crystal, space group, theory, remark, hole effective mass (harmonic mean over directions) [m_0]
Sr3CaHg2Sn2, No. 115, PBE, doubtful: the gap is so narrow that the bands may be inverted, 0.059